NOI (space group Pnma)
functional: r²SCAN+D4
density: 3.56 g/cm³
energy above competing phases: 295 meV/atom

CoB (space group P2₁3)
functional: PBE
bulk modulus: 284 GPa